DFT results

Task: estimate the r2SCAN result for As substituting for P in ScPSe in P4/nmm (12.5% As).
Answer: calculated highest occupied to lowest unoccupied eigenvalue gap 0.000 eV